Calculated properties

Within SevenNet-0 (machine-learned potential), TiNi3Ge2 (space group P63/mmc, #194) (-2.4% strain along the [0001] axis, no transverse cell relaxation) is found to have an energy relative to the unstrained cell of 4.901 meV/atom and a uniaxial stress, positive in tension of -5.300 GPa.

ordered Cd0.25Hg0.75S (space group P-43m, #215) ((110)-plane biaxial strain: +3%) was studied in r²SCAN, where its energy relative to the unstrained cell equals 11.88 meV/atom and its mean in-plane stress, positive in tension equals 2.519 GPa.

Within rev-vdW-DF2, ordered TiCl1.5Br1.5 (space group Amm2, #38) ((010)-plane biaxial strain: +1.5%) is found to have an energy relative to the unstrained cell of 1.205 meV/atom and a mean in-plane stress, positive in tension of 0.771 GPa.

cubic SrTiO3 (space group Pm-3m, #221) ((111)-plane biaxial strain: -2.4%) was studied in mBEEF, where its energy relative to the unstrained cell equals 18.15 meV/atom and its mean in-plane stress, positive in tension equals -9.926 GPa.

Rh3Ni7 (space group C2/m, #12) ((100)-plane biaxial strain: -2%) was studied in PBEsol (remark: doubtful), where its energy relative to the unstrained cell equals 13.24 meV/atom.

Within PBEsol, Ag2SiSeTe2 (space group Cmc21, #36) ((100)-plane biaxial strain: +1.6%) is found to have an energy relative to the unstrained cell of 2.949 meV/atom and a mean in-plane stress, positive in tension of 1.089 GPa.

Within HSE12s, HfPtGe (space group Pnma, #62) ((010)-plane biaxial strain: +0.5%) is found to have an energy relative to the unstrained cell of 0.772 meV/atom and a mean in-plane stress, positive in tension of 1.492 GPa.

YPd5Al4 (space group P4/mmm, #123) (uniaxial strain ε = +1.5% along [100]) was studied in PBEsol (remark: doubtful: the k-mesh, or the interpolation on it, may be too coarse), where its energy relative to the unstrained cell equals 1.174 meV/atom and its uniaxial stress, positive in tension equals 1.529 GPa.

Within PET-OMAD-S+D3(BJ) (machine-learned potential), CaZrSeO6 (space group P312, #149) ((11-20)-plane biaxial strain: -0.8%) is found to have an energy relative to the unstrained cell of 0.762 meV/atom and a mean in-plane stress, positive in tension of -1.277 GPa.

Within r²SCAN, Hg3Zn5S5Se3 (space group P3m1, #156) ((0001)-plane biaxial strain: -1%) is found to have an energy relative to the unstrained cell of 1.636 meV/atom and a mean in-plane stress, positive in tension of -1.101 GPa.

Fe2In3 (space group P-3m1, #164) ((0001)-plane biaxial strain: +1%) was studied in PET-OMat-S (machine-learned potential), where its energy relative to the unstrained cell equals 1.898 meV/atom and its mean in-plane stress, positive in tension equals 1.536 GPa.

Au3AgIn3Sb2 (space group I-4m2) (-3% biaxial strain in the (110) plane) was studied in PBEsol (remark: doubtful), where its energy relative to the unstrained cell equals 8.761 meV/atom.

Within PBEsol, chalcopyrite ZnSnAs2 ((001)-plane biaxial strain: -1.5%) is found to have an energy relative to the unstrained cell of 3.378 meV/atom and a mean in-plane stress, positive in tension of -1.410 GPa.

Within r²SCAN+rVV10, K2ZrTiO6 (space group Cm, #8) (+1.6% strain along the [100] axis, no transverse cell relaxation) is found to have an energy relative to the unstrained cell of 1.629 meV/atom and a uniaxial stress, positive in tension of 2.446 GPa.

Within r²SCAN, InGe2Te3 (space group Immm, #71) ((001)-plane biaxial strain: +3%) (remark: doubtful) is found to have an energy relative to the unstrained cell of 13.35 meV/atom.

SrPbSn2O6 (space group I-42m, #121) ((100)-plane biaxial strain: +1.5%) was studied in PET-MAD-S 1.6 (machine-learned potential), where its energy relative to the unstrained cell equals 5.351 meV/atom and its mean in-plane stress, positive in tension equals 4.168 GPa.

MgY2Ni9 (space group R3m) (-1.5% biaxial strain in the (10-10) plane) was studied in SevenNet-0 (machine-learned potential), where its energy relative to the unstrained cell equals 4.237 meV/atom and its mean in-plane stress, positive in tension equals -3.300 GPa.

Within PBEsol, wurtzite InSb (space group P63mc, #186) (uniaxial strain ε = +1.2% along [0001]) is found to have an energy relative to the unstrained cell of 1.146 meV/atom and a uniaxial stress, positive in tension of 0.903 GPa.

Within SevenNet-0 (machine-learned potential), Sc3Cu4 (space group I4/mmm, #139) ((001)-plane biaxial strain: -1.6%) is found to have an energy relative to the unstrained cell of 2.005 meV/atom and a mean in-plane stress, positive in tension of -1.272 GPa.

Within r²SCAN+D3(BJ), ordered HfS0.5Te1.5 (space group C2/m, #12) ((100)-plane biaxial strain: +3%) is found to have an energy relative to the unstrained cell of 15.38 meV/atom and a mean in-plane stress, positive in tension of 2.779 GPa.

Within PET-MAD-S 1.6 (machine-learned potential), ordered Sn0.5Si0.5O2 (space group Cc, #9) (under +1.5% shear between [001] and [010]) is found to have an energy relative to the unstrained cell of 0.317 meV/atom and a shear stress of 0.353 GPa.

Within PET-OMat-S (machine-learned potential), Ni2GeS4 (space group Fd-3m) (+3% biaxial strain in the (001) plane, other dimensions held) is found to have an energy relative to the unstrained cell of 14.47 meV/atom and a mean in-plane stress, positive in tension of 4.275 GPa.

ordered Ga0.5Al0.5P (space group P3m1, #156) ((0001)-plane biaxial strain: -2%) was studied in GFN1-xTB (tight binding), where its energy relative to the unstrained cell equals 8.933 meV/atom and its mean in-plane stress, positive in tension equals -3.408 GPa.

Within r²SCAN, P2-NaCoO2 (space group P63/mmc) (+3% shear strain between [1-100] and [0001]) is found to have an energy relative to the unstrained cell of 1.780 meV/atom and a shear stress of 2.016 GPa.